According to r2SCAN+rVV10, cubic Ir (100) covered by trigonal Si$_3$N$_4$ (10$\bar{1}$0), which rearranged (remark: an idealized interface; this method failed its lab check) has an inverse interface capacitance with frozen ions of -2.0 m²/F and an added equivalent oxide thickness with frozen ions of -0.7 Å.
At the r2SCAN+rVV10 level, Cm ScAl3N4(010) on Fm-3m Al(111) (remark: an idealized interface; this method failed its lab check) shows an inverse interface capacitance with frozen ions of -0.4 m²/F and an added equivalent oxide thickness with frozen ions of -0.2 Å.
At the r2SCAN+rVV10 level, Fm-3m CaF2(110) on Fm-3m Ir(110) (remark: an idealized interface; this method failed its lab check) shows an inverse interface capacitance with frozen ions of 0.5 m²/F and an added equivalent oxide thickness with frozen ions of 0.2 Å.
At the r2SCAN+rVV10 level, Pm-3m LaAlO3(110) on Fm-3m NbN(100) (remark: carriers leaked into the film; an idealized interface; this method failed its lab check) shows an inverse interface capacitance with frozen ions of 0.1 m²/F and an added equivalent oxide thickness with frozen ions of 0.0 Å.
At the r2SCAN+rVV10 level, hexagonal Ru (10$\bar{1}$0) covered by hexagonal BeO (10$\bar{1}$0) (remark: an idealized interface; this method failed its lab check) shows an inverse interface capacitance with frozen ions of -0.1 m²/F and an added equivalent oxide thickness with frozen ions of 0.0 Å.
At the r2SCAN+rVV10 level, hexagonal Ru (0001) covered by orthorhombic YAlO$_3$ (110) (remark: an idealized interface; this method failed its lab check) shows an inverse interface capacitance with frozen ions of 0.6 m²/F and an added equivalent oxide thickness with frozen ions of 0.2 Å.
At the r2SCAN+rVV10 level, α-Al (110) covered by perovskite YScO$_3$ (001) (remark: an idealized interface; this method failed its lab check) shows an inverse interface capacitance with frozen ions of 0.4 m²/F and an added equivalent oxide thickness with frozen ions of 0.1 Å.
According to r2SCAN+rVV10, fcc Au (110) covered by ferroelectric orthorhombic HfO$_2$ (110) (remark: an idealized interface; this method failed its lab check) has an inverse interface capacitance with frozen ions of 1.6 m²/F and an added equivalent oxide thickness with frozen ions of 0.5 Å.
At the r2SCAN+rVV10 level, P31c Si3N4(10-10) on Pm-3m FeCo(110) (remark: an idealized interface; this method failed its lab check) shows an inverse interface capacitance with frozen ions of -1.7 m²/F and an added equivalent oxide thickness with frozen ions of -0.6 Å.
At the r2SCAN+rVV10 level, tetragonal MoO$_2$ (101) covered by monoclinic Ta$_2$O$_5$ (100) (remark: an idealized interface; this method failed its lab check) shows an inverse interface capacitance with frozen ions of 1.8 m²/F and an added equivalent oxide thickness with frozen ions of 0.6 Å.
At the r2SCAN+rVV10 level, fcc Cu (100) covered by orthorhombic PbZrO$_3$ (001) (distorted by relaxation) (remark: an idealized interface; this method failed its lab check) shows an inverse interface capacitance with frozen ions of -1.2 m²/F and an added equivalent oxide thickness with frozen ions of -0.4 Å.
According to r2SCAN+rVV10, α-Ta (110) covered by zircon-type HfSiO$_4$ (101) (remark: an idealized interface; this method failed its lab check) has an inverse interface capacitance with frozen ions of -0.8 m²/F and an added equivalent oxide thickness with frozen ions of -0.3 Å.
At the r2SCAN+rVV10 level, single-layer SnS$_2$ covered by hexagonal BN (0001) (remark: an idealized interface; this method failed its lab check) shows an inverse interface capacitance with frozen ions of 8.0 m²/F and an added equivalent oxide thickness with frozen ions of 2.8 Å.
According to r2SCAN+rVV10, face-centered cubic Ag (110) covered by triclinic HfZrO$_4$ (101) (remark: an idealized interface; this method failed its lab check) has an inverse interface capacitance with frozen ions of 2.1 m²/F and an added equivalent oxide thickness with frozen ions of 0.7 Å.
According to r2SCAN+rVV10, bcc Nb (111) covered by rhombohedral Al$_2$O$_3$ (0001) (remark: an idealized interface; this method failed its lab check) has an inverse interface capacitance with frozen ions of -0.5 m²/F and an added equivalent oxide thickness with frozen ions of -0.2 Å.
According to r2SCAN+rVV10, I41/amd HfSiO4(101) on Fm-3m Rh(100) (remark: an idealized interface; this method failed its lab check) has an inverse interface capacitance with frozen ions of -0.1 m²/F and an added equivalent oxide thickness with frozen ions of 0.0 Å.
According to r2SCAN+rVV10, cubic ZrN (100) covered by tetragonal LaOF (001) (remark: an idealized interface; this method failed its lab check) has an inverse interface capacitance with frozen ions of -2.2 m²/F and an added equivalent oxide thickness with frozen ions of -0.7 Å.
At the r2SCAN+rVV10 level, cubic RuAl (100) covered by cubic MgAl$_2$O$_4$ (100) (remark: an idealized interface; this method failed its lab check) shows an inverse interface capacitance with frozen ions of 0.1 m²/F and an added equivalent oxide thickness with frozen ions of 0.0 Å.
At the r2SCAN+rVV10 level, I41/amd ZrSiO4(110) on Im-3m W(110) (remark: an idealized interface; this method failed its lab check) shows an inverse interface capacitance with frozen ions of -1.4 m²/F and an added equivalent oxide thickness with frozen ions of -0.5 Å.